Calculated properties

crystal; symmetry; case; method; energy of formation [eV/atom]; observed
AsS3; P6; -; vdW-DF-cx; 0.05; -
KAgAu2Zn2; Cmmm; -; r2SCAN; -0.21; -
Al3Bi4I13; Cm; -; r2SCAN+D4; -0.55; -
NH4SiBr3; R3m; -; r2SCAN+D4; -0.51; -
MoCsP2Te7; C2; -; r2SCAN; -0.15; -
Cu(OH)F; P21; -; r2SCAN; -1.28; -
AlMgLiF6; P321; -; r2SCAN; -3.73; -
Cu2LaNaP2; P63/mmc; -; r2SCAN; -0.82; -
half-Heusler PdMgSb; -; -; r2SCAN+rVV10; -0.65; -
CdNa2Ge2S6; Fdd2; -; r2SCAN+rVV10; -0.80; -
Cu4Y3Si4; Immm; -; r2SCAN; -0.68; -
MnSiF6; P21/c; -; r2SCAN+U; -3.28; -
Hg3SO4; P1; ISPIN = 1; r2SCAN; -0.89; -
AlFeSr2O6; Fm-3m; -; r2SCAN+U; -2.58; -
GaScLi2O4; I-4m2; -; r2SCAN; -2.67; -
ReMo3Si8; P4/mmm; -; r2SCAN; -0.42; -
GaCuTh; I41md; -; PBEsol; -0.39; -
BiInAu2La2; Pmc21; -; PBE; -0.80; -
Cd2MnTiO6; R3; -; PBE; -1.84; -
Mn5S6; C2/m; -; r2SCAN; -0.94; -
Ca4MnO5; Pmmn; -; r2SCAN+U; -3.01; -
HfHgSe2; R-3m; -; r2SCAN+rVV10; -1.11; -
PdTlRb2Cl5; P4/nmm; -; r2SCAN; -1.49; -
Rh2Ga2Ba2F3; P4/nmm; -; r2SCAN; -2.42; -
Ba2Ge; Fm-3m; -; r2SCAN+rVV10; -0.61; -
hexagonal Ta5Si3; -; -; r2SCAN; -0.55; Ta5Si3 (I4/mcm): formation enthalpy = -334.9 kJ/mol
Ag2Na2F9; C2/m; -; r2SCAN; -1.69; -
Sn2SeS; Pmc21; -; r2SCAN+rVV10; -0.49; -
NbBiO3Se; P21/m; -; PBE; -1.78; -
TcO(SO4)·H2O; C2; -; r2SCAN; -1.30; -
CrMnAsO6; P312; -; r2SCAN; -1.85; -
Ba12Cr10O31B2; P-6m2; -; r2SCAN+U; -2.68; -